DFT results

We ran PBEsol on HSE06 geometries on the Sc-W pair (Sc_Hf–W_Hf) in monoclinic HfO2 (charge -1, spin 1, about C1 symmetry, nucleus: Sc with 7 O at 2.07 to 2.35 Å, part of the defect, 3.25 Å from the atom with the most spin) (remark: transition-metal guests' couplings missed their lab check) and found that its isotropic component of the ⁴⁵Sc hyperfine interaction is 3.91 MHz and its (A_∥ − a_iso)/2 for the ⁴⁵Sc nucleus is 0.55 MHz.

When SiMe3(NMe2) adsorbed on hydroxylated monoclinic ZrO2(-111), with 2.3 terminal OH, 2.3 bridging OH and 2.3 H2O per nm² (non-dissociative adsorption, θ = 0.75 nm⁻²) is calculated with RPBE-D3//r²SCAN+rVV10 (remark: not checked against measurements), the ΔE_ads (negative means binding) is -0.78 eV.